r2SCAN meta-GGA run on Mo4IrRhCo2 (P4/nmm, tetragonal), (2+2) SL finished: V/N = 13.7 Å³/atom
HSE06 hybrid DFT run on Cu2C2N2SeS (Pc, monoclinic), (2+2) SL finished: V/N = 19.2 Å³/atom
PET-OMat-S (machine-learned potential) run on ZnPbBi2 (P4/mmm, tetragonal) finished: V/N = 28.5 Å³/atom
GGA-PBEsol run on CrV2C (Cmcm, orthorhombic) finished: V/N = 10.1 Å³/atom
PET-OMat-S (machine-learned potential) run on HfZrNi2Au2Al2 (P-3m1, trigonal), (2+2) SL finished: V/N = 16.6 Å³/atom
MACE-MPA-0 (machine-learned potential) run on Sr3CaCuAgSb2 (Pmm2), 1 + 1 superlattice finished: V/N = 30.0 Å³/atom
HSE06 hybrid DFT run on Cs2HfF4Br2 (C2/m, monoclinic) (remark: doubtful: it relaxed to a cell whose proportions differ from the given one's by over 8%) finished: V/N = 30.1 Å³/atom
GGA-PBEsol run on SrCaPd2Ga (C2, monoclinic), (1+1) SL finished: V/N = 22.4 Å³/atom